[DFT (r2SCAN)] amorphous In-Ga oxide (In:Ga = 2:1), O atom (bonded to 2 In and 1 Ga; 3.64 Å from the defect) at interstitial H (charge +1; as a hydroxyl; nearest metals Ga at 2.3 Å, In at 2.4 Å, Ga at 2.6 Å, In at 3.0 Å and In at 3.4 Å) (remark: not checked against measurements; a learned potential made the glass; without the cell's charged background, about 0.2 eV higher per unit of positive charge; with the core hole its sign may differ): initial-state O 1s core-level binding energy shift relative to the O average in the defect-free film = -0.29 eV, O 1s binding energy shift in the initial-state approximation, relative to the same atom without the defect = 0.09 eV
[PBE0-D3(BJ)/SMD//B3LYP-D4 with no outer waters] aqueous conversion of [Co(C2H2N3)(C2H3N3)(H2O)4]⁺ (octahedral, quartet, ligand bound by 2 ring N, protonated at ring N) to [Co(C2H2N3)(C2H3N3)(H2O)3]⁺ (trigonal bipyramidal, quartet, ligand bound by 2 ring N, protonated at ring N), balanced by liquid water; ligand, in any protonation state: 1,2,4-triazole (remark: not checked against measurements): Gibbs energy change under standard-state conditions at 25 °C = 7.8 kJ mol⁻¹
[hybrid DFT (HSE06)] As₂Se₃ in #12, vanadium at the arsenic position, Wyckoff position 4i, 6-fold coordinated by Se, average bond length 2.68 Å (remark: less sure for a partly filled d or f shell; this method missed its lab check): acceptor ionization energy (0/-) = 0.74 eV, (0/-) acceptor level below the conduction band = 0.28 eV
[HSE06 on r²SCAN geometries] a-InGaZnO (In:Ga:Zn = 1:2:1), O atom (bonded to 1 In, 2 Ga and 1 Zn at 1.90 to 2.19 Å), quenched structure 8, no defects (remark: such values missed their lab check; a learned potential made the glass): nuclear quadrupole coupling constant C_Q of ¹⁷O = -1.21 MHz
[r²SCAN+rVV10] isolated W adatom on Al(111) whose top layer contains Ta at a fraction of 1/4 (remark: this method missed its lab check on metal adatoms; the adatom is metastable, as it's lower once it enters or rearranges the surface; the added element's arrangement is assumed): adatom adsorption energy, E_ads = E(slab+atom) − E(slab) − E(atom) = -4.054 eV
[CCSD(T)//ωB97X-D3(BJ)] gas-phase formation of SiHCl₂SCH₃ and H₂ from SiH₂Cl₂ and CH₃SH by protonolysis: molar reaction enthalpy Δ_rH at T = 298 K = -51.9 kJ mol⁻¹
[HSE06-D3(BJ)//r²SCAN+rVV10] hydroxylated anatase TiO2(001), with 4.7 terminal OH per nm², reaction O-H* + O-Ti(OtBu)3* → (O)2Ti(OtBu)2* + tBuOH (later ligand exchange; following O-H* + Ti(OtBu)4 → O-Ti(OtBu)3* + tBuOH; the grafted Ti is bonded to one O and one OH of the surface), 1.28 nm² cell (remark: r2SCAN+rVV10 missed its lab check on barriers; the path ends above the lowest product, and the step's own rise may be far lower): E_a,overall incl. desorption (largest energy increase from any state to a later one) = 1.55 eV
[harmonic transition-state theory on r²SCAN+rVV10//rev-vdW-DF2] reaction Ta(NH2)(Cp)* → Ta(NH2)* + (Cp)* on N-terminated ε-TaN(10-11) (remark: the same calculation in rev-vdW-DF2 missed its lab check on barriers; the saddle has no imaginary mode on a rigid slab; the surface itself rearranges): log10(k_1/s⁻¹), forward step, T = 200 °C = -13.9, log10(k_1/s⁻¹), forward step, T = 300 °C = -9.1, log10(k_1/s⁻¹), forward step, T = 400 °C = -5.8, log10 of the reverse rate constant in s⁻¹ at 300 °C, per site at unit coverages = -2.8
[DFT (r2SCAN)] o-HfO₂ in #29, scandium at the hafnium position (ScHf), N↑ − N↓ equivalent to 2 μB at q = +1 and 1 μB at q = 0 (remark: the same atoms are lower as another defect; one charge would lose its carrier to a band; such values missed their lab check): accepting-mode phonon energy ħΩ for charge state +1, along the +1/0 configuration coordinate = 20 meV, energy released on relaxing charge state 0 from the equilibrium geometry of charge state +1 to its own = 0.79 eV, Huang–Rhys factor in charge state 0, starting from the geometry of charge state +1 = 21, accepting-mode phonon energy ħΩ for charge state 0, along the +1/0 configuration coordinate = 29 meV, emission bandwidth at 0 K for electron capture by a center of charge +1 = 0.43 eV
[HISS] Si dangling bond (backed by three O) with As in place of the Si near the interface of SiO2 on Si0.5Ge0.5(001) strained to Si, 3.2 Å from interface 2 on the amorphous SiO₂ side (remark: one site in one model; not checked against measurements): passivation reaction energy (negative if exothermic) exchanging atoms with grey As and Si (Fermi level at mid-gap of Si0.5Ge0.5) = 1.97 eV
[ωB97X-D3(BJ)] the reactant complex of the gas-phase protolysis NiCl2 + (CH3)3CNH2 → Ni((CH3)3CNH)Cl + HCl, triplet: entropy with respect to the infinitely separated reactants (298 K, 1 bar) = -138.8 J/(mol K), overall charge on the first reactant's atoms by Hirshfeld (stockholder) partitioning = -0.31 e, total spin population on the atoms of the first reactant = 1.91
[DFT (r2SCAN)] anatase-phase TiO₂ (space group I41/amd) with 6.25% of the Ti atoms replaced by Zr (1.8×10²¹ cm⁻³), periodic charge-neutral doping, pristine r2SCAN lattice constants, SOC not included (remark: not checked against measurements): root-mean-square matrix element for electron scattering by dopants, multiplied by the cell volume, at wavevector transfer 0.66 Å⁻¹ and 0.12 eV from the band edge = 36 eV Å³
[r²SCAN ΔSCF on r²SCAN+rVV10 geometries] bare Mo(110), C atom (bonded to 3 H and C; C-C 1.52 Å) of intact adsorbed Hf(OEt)4, coverage 0.65 per nm² (remark: not checked against measurements; a charge-transfer final state, so the main line may lie higher): core-level C 1s binding-energy shift (relative to C bonded to 3 H and C in gaseous Hf(OEt)4, 1.52 Å from its heavy neighbour, after adding the adsorbate-free surface's work function) = -0.92 eV, final-state (screening) part of the C 1s shift (relative to C bonded to 3 H and C in gaseous Hf(OEt)4, 1.52 Å from its heavy neighbour, after adding the adsorbate-free surface's work function) = -1.72 eV
[optB88-vdW//rev-vdW-DF2] reaction Si2H6* → 2 SiH3* on Si-terminated MnP-type RhSi(011) (axes b < a < c) precovered with 12.6 Si per nm², 1.58 nm² surface supercell (remark: not checked against measurements; the search may have missed a lower arrangement of the layer): ΔE_rxn (species adsorbed separately) = -0.96 eV
[ωB97M-V//ωB97X-D3(BJ)] gaseous Y(NEtMe)2(OH), name: bis(ethylmethylamido)(hydroxo)yttrium (remark: not checked against measurements): vertical ionization potential = 7.37 eV, ionization energy (adiabatic, cation rearranged) = 6.68 eV, EA (vertical) = 0.01 eV, EA_ad = 0.26 eV, vertical electron detachment energy of the anion = 0.56 eV
[r²SCAN+rVV10//rev-vdW-DF2] CO adsorbate on the CoAl(110) slab with mixed Al–Co termination and a pre-existing O adlayer of 11.0 atoms/nm², 0.91 nm² surface supercell (remark: the same calculation in rev-vdW-DF2 missed its lab check on clean surfaces; the surface itself rearranges; the energy of spin polarization is rev-vdW-DF2's; the layer rearranges into a higher form than its reference, and a lower one may exist; the slab's lower magnetic state isn't used): ΔE_ads (negative for stable adsorption) = -2.01 eV